formula & case & method & remark & minimum segregation energy over all sites, relative to an interstitial site in bulk W (negative if bound) [eV] \\
\hline
B at the [-111] Σ13 (431) symmetric tilt grain boundary in bcc W & areal solute density 1/1.02 nm⁻² & RPBE & the same calculation in r2SCAN missed its lab check & -2.99 \\